Computed values

amorphous MoO3 with 4.1 OH per nm² (a model of molybdenum's native oxide), reaction C3H9Si* + H2 → C3H10Si + H* at a full inhibitor layer of (dimethylamino)trimethylsilane (bound by SiMe3(NMe2) + H* → SiC3H9* + C2H7N; 2.7 per nm²), 1.46 nm² cell, gas at 10 Pa
functional: transition-state theory on rev-vdW-DF2//r2SCAN+rVV10
remark: r2SCAN+rVV10 missed its lab check on layers' densities and losses; one patch of a glass that a learned potential made; with estimated vibrations
log10 k_fwd (k_fwd in s⁻¹, adsorbed reactant) at 250 °C: -10.4